hexagonal Pt<sub>6</sub>LaGe<sub>3</sub>Si [P-6m2] by DFT-r2SCAN => near-Fermi-level density of states (DOS, window half-width ≈ 0.4 eV) 0.371 states/eV per atom
HfZr2N [Cmc21], (100) surface, 8.0 Å film by DFT-HSE06 => near-Fermi-level density of states (DOS, window half-width ≈ 0.2 eV) 0.522 states/eV per atom
monoclinic HfTe<sub>3</sub> [P2<sub>1</sub>/m] by HSE06+D3(BJ) => mean atomic volume 26.9 Å³ per atom
Cr3C2 [Cmcm], Fe substituting for Cr (site 2 of 2), 1 in 18 by PET-OMat-S (machine-learned potential) => substitution energy 0.68 eV
trigonal Sr<sub>7</sub>Ba<sub>2</sub> [P-3m1], (10-10) surface, t<sub>film</sub> = 11.6 Å by DFT-r2SCAN => theoretical bandgap 0.00 eV
Co2Pt3Ni4 [C2/m], (001) surface, 11.1 Å film by r2SCAN+rVV10 (remark: doubtful: it includes the strain energy of another functional's geometry) => surface energy γ 2.67 J/m²
ScNiAlO4 [Imma], neutral Al vacancy, 28-atom cell, from the pure elements by r2SCAN+rVV10 (remark: not the ground state) => formation enthalpy 10.29 eV
Sr3PbTe4 [P4/mmm] by DFT-HSE06 => theoretical lowest direct band-gap energy E<sub>dir</sub> 1.847 eV
tetragonal Ga<sub>2</sub>YSb [P4/mmm], Ge<sub>Sb</sub> defect, 1 out of 8 by DFT-HSE06 => substitution energy 0.26 eV
monoclinic SnFeLaSrO<sub>6</sub> [Pc], Mn<sub>Fe</sub> defect, 1 out of 4 by DFT-r2SCAN (remark: not the ground state) => cell spin magnetic moment 19 Bohr magnetons, highest spin moment of any atom 4.048 Bohr magnetons
CuAl2O4 [Fd-3m] by DFT-r2SCAN => lattice parameter a 8.072 angstrom; vs experiment: a = 8.079 Å (spinel, quenched from 1173 K, X-ray diffraction)
montebrasite (AlHLiO$_{5}$P), neutral V$_{\mathrm{Al}}$ (site 1 of 2), 36-atom host supercell by DFT-r2SCAN (remark: doubtful: differences from other cells or methods may come from unequal k-meshes, smearings or other settings) => highest spin moment of any atom 0.368 Bohr magnetons
tetragonal Al<sub>4</sub>Cu<sub>2</sub>Ir<sub>2</sub>Ru [I-4m2] by DFT-HSE06 => theoretical bandgap 0.00 eV
ZrHf<sub>2</sub>Se<sub>6</sub>, nanosheet by DFT-r2SCAN => theoretical largest gap near E<sub>F</sub> 0.948 eV, theoretical gap between the highest occupied and lowest unoccupied levels 0.948 eV
rhombohedral Al<sub>17</sub>Nb [R3m] by DFT-r2SCAN => near-Fermi-level density of states (DOS, window half-width ≈ 0.4 eV) 0.394 states/eV per atom
Sr2NF [Fd-3m] by DFT-PBEsol (remark: doubtful) => harmonic mean of the directional hole effective masses 5.578 mₑ
trigonal Cd<sub>8</sub>S<sub>7</sub>Se [P3m1] by DFT-PBEsol => theoretical largest gap near E<sub>F</sub> 0.726 eV, theoretical gap between the highest occupied and lowest unoccupied levels 0.726 eV
Au2ZnAt4 [I-42m], (101) surface, 5.7 Å film by DFT-HSE06 => ionization potential 5.78 eV
tetragonal Cd<sub>3</sub>Mg<sub>2</sub>Se<sub>2</sub>Te<sub>3</sub> [I-4m2] by DFT-r2SCAN => ΔH<sub>f</sub> -0.83 eV per atom
monoclinic Pd<sub>4</sub>YSr<sub>3</sub> [Cm] by optB88-vdW => theoretical bandgap 0.00 eV
BeGaSiN3 [Cc] by DFT-PBEsol => mean atomic volume 9.3 Å³ per atom
hexagonal IrB [P-6m2], (11-20) surface, t<sub>film</sub> = 7.5 Å by DFT-HSE06 => E<sub>vac</sub> − E<sub>F</sub> 5.45 eV
rhombohedral AlZn<sub>8</sub>Pt<sub>6</sub> [R-3], H<sub>i</sub>[0] defect, 30-atom cell, chemical potentials of the pure elements by DFT-r2SCAN => formation enthalpy 0.23 eV
trigonal ZrLiSe<sub>2</sub> [P-3m1], (11-20) surface, t<sub>film</sub> = 11.0 Å by DFT-r2SCAN => surface energy γ 0.72 J/m²
Ta<sub>4</sub>N<sub>5</sub>, thin film exposing the (100) face, ~14 Å thick, outermost N replaced by O by DFT-PBEsol => E<sub>vac</sub> − E<sub>F</sub> 3.09 eV
tetragonal Al<sub>3</sub>Ru [P4<sub>2</sub>/mnm] by mBJ => onset of the high-absorption region (α ≥ 10/μm) 1.126 eV, power reflection coefficient at 589 nm 43.83 %, real refractive index (589 nm) 4.305, Im(ñ) at 589 nm 1.585, real refractive index (193 nm) 1.352, Im(ñ) at 193 nm 2.643
rhombohedral Zn<sub>2</sub>Au<sub>4</sub>YMg [R-3m], (11-20) surface, t<sub>film</sub> = 4.5 Å by BEEF-vdW => E<sub>vac</sub> − E<sub>F</sub> 4.27 eV
MgCN2 [R-3m], (10-10) surface, 5.6 Å film by DFT (LDA) (remark: doubtful: the cells may differ in a second way, such as a distortion that only some of them made, so their differences needn't come from the stated change) => ionization potential 5.54 eV
HfZrNb2Se6Te2 [Pm] by DFT (LDA) => near-Fermi-level density of states (DOS, window half-width ≈ 0.4 eV) 0.517 states/eV per atom
triclinic CoSb<sub>2</sub>O<sub>3</sub>Br<sub>2</sub> [P-1], nanosheet, 1-layer by DFT-HSE06 (remark: not the ground state) => electron affinity 3.35 eV
cubic ZnNi<sub>2</sub>Mn [Fm-3m], (110) surface, t<sub>film</sub> = 8.0 Å by HISS => near-Fermi-level density of states (DOS, window half-width ≈ 0.2 eV) 0.280 states/eV per atom, highest spin moment of any atom 4.329 Bohr magnetons
orthorhombic Sn<sub>2</sub>OFBr [Cmme], (110) surface, t<sub>film</sub> = 10.3 Å by HISS => theoretical lowest direct band-gap energy E<sub>dir</sub> 3.288 eV